Hg₄MnSe₅ (I4̄, No. 82)
functional: r2SCAN+rVV10
largest spin moment within a sphere: 4.24 μB

Y₂FePdC (P4/mmm, No. 123)
functional: r2SCAN
largest spin moment within a sphere: 1.97 μB

Ag₂NpO₄ (C2/m, No. 12)
functional: r2SCAN+U
largest spin moment within a sphere: 0.95 μB

NiSb₂O₄ (P4₂/mbc, No. 135)
functional: r2SCAN+U
largest spin moment within a sphere: 1.70 μB
mean spin splitting in the top 1 eV of filled states: 0.031 eV
mean spin splitting in the bottom 1 eV of empty states: 0.012 eV
best other order less best altermagnet: 3.1 meV per magnetic atom